Simulation summary

Fe2Te3 (R-3) by DFT (PBEsol) (remark: doubtful: the average over energy may be far from the value at the Fermi level itself, and can even change the other way) => N(E) within ~0.2 eV of E_F 0.914 states/eV per atom
delta-WN by RPA@r2SCAN => total energy with respect to the Pnma structure 133.0 meV per atom
TiMn4In (F-43m) by DFT (PBEsol) => bulk modulus 205 GPa
La3O (P6322) by DFT (PBEsol) => ρ 6.840 g cm⁻³, avg. NN distance r_NN 2.547 angstrom, a-axis lattice constant 6.430 angstrom, unit-cell parameter c 5.868 angstrom, average nearest-neighbor distance at the 2-coordinate La site 2.547 angstrom
Ag12AuSb3 (Fmm2) by N12 (remark: doubtful: it includes the strain energy of another functional's geometry) => formation energy per atom -0.04 eV atom⁻¹
Au5NiSb (P4/mmm) by r2SCAN meta-GGA => bulk modulus 118 GPa
Ni5Cu7 (P3m1), -1.2% biaxial strain in the (0001) plane by DFT (PBEsol) => a-axis lattice constant 2.453 angstrom, unit-cell parameter c 24.70 angstrom, ρ 9.522 g cm⁻³, avg. NN distance r_NN 2.451 angstrom, shortest bond length from Ni to its first coordination sphere 2.441 angstrom, maximum distance from Ni to its first-shell neighbors 2.500 angstrom
HfZr3SiC2 (Cmcm) by DFT (PBEsol) => formation energy per atom -0.87 eV atom⁻¹
Ti2Co4InAl (P4/mmm) by DFT (PBEsol) (remark: doubtful: two programs disagree under PBEsol) => refractive index n (λ = 589 nm) 4.571, imaginary part of the refractive index at 589 nm 3.641
TaTiMn4B2 (Amm2), +2.4% uniaxial strain along [100] by DFT (PBEsol) => atomic volume 10.6 Å³/atom
RuPtNi4Si6 (Pmm2) by DFT (PBEsol) => atomic volume 12.1 Å³/atom
La2AsBi (P4/mmm) by MACE-MPA-0 (machine-learned potential) => lowest Γ-point phonon frequency excluding acoustic modes (imaginary reported as negative) 52.85 1/cm